DFT results

Calculations on I (elemental iodine) (I4/mmm) (at 6 GPa) with HSE06+D3(BJ) yield a density of states N(E) averaged over approximately EF ± 0.2 eV of 0.338 states/eV per atom and an average electron speed at the Fermi level of 17.09 10⁵ m/s.
Calculations on Pb4CdS2Te3 (Cm) (at 1 GPa) with HSE yield a calculated energy band gap of 0.88 eV.
With GGA-PBEsol, we obtain for Ta4IrCu3 (Pmmm) (+0.75% uniaxial strain along [010]) an atomic volume of 14.8 Å³ per atom.
Calculations on HfMn2Sb2 (I4/mmm) with HSE (remark: without LO-TO splitting) yield a highest phonon wavenumber at q = 0 (without LO–TO splitting) of 256 cm⁻¹.